Bis(ethylbenzene)molybdenum adsorbed on a full inhibitor layer of trimethoxy(propyl)silane (bound by Si(nPr)(OMe)3 + H* → SiC5H13O2* + CH4O; 2.8 per nm²), less one molecule per cell, on a-SiO₂ with a surface OH coverage of 4.1 per nm² (1.45 nm² cell) was studied in optB88-vdW//r2SCAN+rVV10 (remark: not checked against measurements; one patch of a glass that a learned potential made; the slab has a lower form), where its adsorption energy for molecular (undissociated) adsorption, negative if favorable equals -1.21 eV.
the Σ3 (55-7)/(-1-13)[1-10] asymmetric tilt grain boundary in diamond-cubic Ge was studied in r²SCAN (remark: not checked against measurements), where its energy per unit area to cleave the defect-free crystal along the boundary planes equals 2.53 J/m2.
Si–O bond cleavage in Si(OSiH₃)₂(OCH₃)-OSiH₃ (a cluster model of SiO₂) by HF in aqueous solution (3 further explicit waters, etchant at 1 mol/L, associative path) was studied in PBE0-D3(BJ)/SMD//B3LYP-D4 (remark: this method missed its lab check; the change with temperature is unreliable), where its log10 of the Eyring rate constant per bond (s⁻¹) at 80 °C and 1 M etchant equals 0.8.
Within HSE06, Ga on Si's site next to a vacancy of Si in diamond cubic Si (Fd-3m) (charge -1, spin 1, about C3v symmetry, nucleus: Ga with 3 Si at 2.39 Å, part of the defect, 3.73 Å from the atom with the most spin) (remark: the isotropic part lacks core polarization) is found to have an isotropic hf interaction constant a of ⁶⁹Ga of -13.7 MHz and an anisotropic part (A∥ − a_iso)/2 of the ⁶⁹Ga hyperfine interaction of -3.39 MHz.
Within rev-vdW-DF2, the reaction Mo((CH3)3CN)2Cl2* + Al* → Mo((CH3)3CN)2Cl* + AlCl* on Mo(110) (remark: this method puts whole depositions too far uphill) is found to have a Δ_rE for separately adsorbed species of 0.20 eV.
The jump of one host Ta atom into a neighboring Ta vacancy in Al3Ta (I4/mmm) (3.84 Å jump with fractional vector 0, -1, 0, D022 structure) was studied in GGA-PBEsol (remark: not checked against measurements; another atom leaves its site on the way), where its migration barrier equals 7.56 eV.
the gas-phase dissociation GaCl2(NEtMe) → GaCl(NEtMe) + Cl was studied in ωB97M-V//ωB97X-D3(BJ) (remark: not checked against measurements), where its D_0 equals 4.35 eV.
Within r2SCAN+rVV10, wurtzite GaN alloyed with Mg and Ta at 8.33% and 4.17% of the cation sites, respectively (stress-free, one quasi-random Ga42Mg4Ta2N48 cell, single domain) is found to have a clamped-ion term e33^(0) of -0.85 C/m², an ion-relaxation contribution to e33 of 1.78 C/m² and a clamped-ion elastic stiffness C33 of 439 GPa.
TaCl5 adsorbed on a full inhibitor layer of aniline (bound by aniline → C6H6N* + ½ H2; 2.0 per nm²) on clean W(110) surface (1.48 nm² cell) was studied in transition-state theory on rev-vdW-DF2//r2SCAN+rVV10 (remark: not checked against measurements; the inhibitors move aside, over an unknown barrier; with estimated vibrations), where its Arrhenius desorption activation energy of the intact molecule at 400 °C equals 2.23 eV, its decadic logarithm of the molecular desorption rate constant in s⁻¹ at 250 °C equals -3.7, its decadic logarithm of the molecular desorption rate constant in s⁻¹ at 400 °C equals 1.1 and its decadic logarithm of the molecular desorption rate constant in s⁻¹ at 550 °C equals 4.2.
Within rev-vdW-DF2, an isolated Ta adatom on the clean (001) surface of tetragonal β-Mo₂N-type W₂N (remark: the adatom is metastable, as it's lower once it enters or rearranges the surface; the surface is metastable, as it has a lower form) is found to have a nearest-neighbor W distance at the lowest-energy site of 2.62 Å, an elevation above the unadsorbed surface's outermost atom at the energetically lowest site of 1.38 Å, a Bader charge in the most favourable adsorption site of 0.32 e and an absolute value of the Hirshfeld-projected spin moment on the adatom, most stable site of 0.00 μ_B.
Within ωB97M-V without VV10//ωB97X-D3(BJ), gaseous Ta(OMe) (name: methoxotantalum) is found to have a dipole moment of 1.93 D.
Within HSE06 ΔSCF, a Hf atom (bonded to 5 O at 1.91 to 2.13 Å; 2.5 Å from the defect's centre; 0.5 Å into the amorphous HfO2 from the interface) at an O vacancy (charge +2; 1.9 Å into the amorphous Al2O3 from the interface) in a stack of a-HfO₂/a-Al₂O₃ stack (remark: atoms' shifts narrowly missed their lab check; one small model of the interface; includes a wider rearrangement of the stack; the frozen core made Hf's shifts 21% too large in test molecules) is found to have a Hf 4f core-level shift relative to the same atom in the defect-free structure of 0.40 eV.
Er(Hf) in triclinic HfZrO₄ (P-1) (an ordered alloy) was studied in r2SCAN with HSE06 band edges + a polaron self-interaction correction (remark: a charge may not be stable; this method missed its lab check on levels), where its 0–0 transition energy for electron capture starting from charge state 0 equals 4.67 eV, its relaxation energy E_rel (electron capture, initial charge 0) equals 1.03 eV, its mean energy of the phonons coupled to electron capture by a center of charge 0 equals 50 meV, its Huang–Rhys factor (lower bound) for electron capture in the 0 charge state equals 20.6, its configuration-coordinate crossing-point barrier for electron capture by the 0 charge state equals 3.23 eV and its full width at half maximum of the emission band at 300 K for electron capture at charge 0 equals 0.62 eV.
t-phase Hf₀.₅Zr₀.₅O₂ (P42/nmc) with 6.25% Sc (cation-site basis) and 1.56% compensating O vacancies (O-site basis) (clamped to the polar phase's (111) plane at +2% biaxial strain, in its own lowest orientation, one quasi-random Hf15Zr15Sc2O63 cell) was studied in r²SCAN (remark: the same calculation in r2SCAN+rVV10 missed its lab check; the tetragonal cell is distorted, and is tetragonal only on average), where its relative energy with respect to the ferroelectric Pca2_1 film equals 18.3 meV per formula unit.
the fcc Cu(001) / Si-terminated fluorite CoSi2(001) junction (listed from the bottom up, matched at 9:4 surface cells, strained by up to 0.5%, close-packed rows parallel) was studied in r²SCAN (remark: an idealized interface; a lower structure may exist), where its net Bader charge per unit area of the lower Cu equals -0.8 e/nm² and its Bader net charge per unit area, upper CoSi₂ equals 0.8 e/nm².
Within HSE06, C on Te's site in rhombohedral Bi2Te3 (R-3m) (on the 6c site with 3 Bi + 2 Te neighbours at a mean 3.36 Å) (remark: this charge state isn't settled) is found to have a shortest C–Bi separation, defect charge -2 of 2.25 Å and a magnitude of the C displacement from its lattice site for defect charge -2 of 0.71 Å.
Within HSE06, Li(Ga) in wurtzite GaN (P6₃mc) (charge +1, spin 3/2, about Cs symmetry, nucleus: N with 3 Ga at 1.95 Å and 1 Li at 2.20 Å, with the most spin, mean of 3 alike) (remark: a lower, rearranged state exists; the ground state is unsure) is found to have a smallest-magnitude principal value of the ¹⁴N hyperfine tensor of -3.02 MHz, a ¹⁴N principal hyperfine coupling constant (middle by magnitude) of -3.13 MHz, a ¹⁴N hyperfine A-tensor eigenvalue with the largest absolute value of 29.9 MHz and a core-polarization contribution to the ¹⁴N isotropic hyperfine coupling constant of -11.5 MHz.
Within r2SCAN+rVV10, monoclinic (P21/c) Hf0.5Zr0.5O2 with Bi on 18.8% of the cation sites and compensating vacancies on 4.69% of the O sites (stress-free, one quasi-random Hf13Zr13Bi6O61 cell) is found to have a theoretical density of 8.171 g/cm³ and an effective polar optical phonon frequency of 311 cm⁻¹.
Within LDA, wurtzite AlN alloyed with Mg and Ti at 16.7% and 16.7% of the cation sites, respectively ((0001) film at +2% biaxial strain, one quasi-random Al32Mg8Ti8N48 cell) (remark: the same calculation in HSE06 missed its lab check) is found to have a calculated bandgap energy (counting any defect levels) of 1.50 eV.
Within r²SCAN, B20 CoSi(201)-Si surface, clean and flat (cut with its top layer 0.37 Å above the next (Si) layer, primitive surface cell) is found to have a relaxation of the surface layer spacing d_12 (positive if it expands) of -37.8 %.
Within RPBE, the Si vacancy on Si-terminated CuAl2-type Ta2Si(211) (top atoms shifted to the lowest form found in the cut's own cell) (remark: the same calculation in r2SCAN missed its lab check on pure metals' adatoms; this form of the face wouldn't be stable in equilibrium) is found to have a migration energy barrier in the [-111] direction of 1.27 eV, a ΔE_f + ΔE_m for diffusive transport along [-111], stoichiometric crystal at 300 °C of 1.61 eV, a migration barrier perpendicular to [-111] of 2.41 eV and an activation energy for diffusion perpendicular to [-111] (formation + migration), stoichiometric crystal at 300 °C of 2.75 eV.
Within HSE06 on r2SCAN geometries, an O atom (bonded to 1 In and 2 Ga at 1.80 to 2.25 Å) in amorphous In-Ga-Zn-O (In:Ga:Zn = 2:2:1) (defect-free, quenched sample 3) (remark: such values missed their lab check; a learned potential made the glass) is found to have a C_Q (e²qQ/h) of ¹⁷O of 4.69 MHz.
An O atom (neighbours Ga at 1.85 Å (which has 3 O), Ga at 1.87 Å (5 O), Ga at 1.99 Å (6 O); 2.9 Å from the defect) at an O vacancy holding one H (charge 0; as H on metal; the missing O was bonded to 3 Ga; nearest metals Ga at 1.6 Å, Ga at 1.8 Å, Ga at 2.0 Å, Ga at 3.2 Å and Ga at 3.4 Å) in amorphous Ga2O3 was studied in HSE06 on r2SCAN geometries (remark: a learned potential made the glass; this form is never the stable one in HSE06), where its integrated s spin density within the atom's PAW sphere equals 0.006 electrons and its p-orbital spin population in the atom's PAW sphere equals 0.059 electrons.
Within r2SCAN ΔSCF on r2SCAN+rVV10 geometries, an N atom (in C6H14NSi; bonded to 2 C and Si) of reacted SiH3(NiPr2) (split into C6H14NSi (on Ru) and 3 × H (on Ru)) on clean Ru(0001) surface (coverage 0.99 per nm²) (remark: not checked against measurements; other products may be lower) is found to have a N 1s binding energy shift relative to N bonded to 2 C and Si in gas-phase SiH₃(NiPr₂), with the work function of the adsorbate-free surface added of -0.80 eV, an initial-state part of the N 1s shift (relative to N bonded to 2 C and Si in gaseous SiH3(NiPr2), after adding the adsorbate-free surface's work function) of 1.52 eV and a final-state (screening) part of the N 1s shift (relative to N bonded to 2 C and Si in gaseous SiH3(NiPr2), after adding the adsorbate-free surface's work function) of -2.32 eV.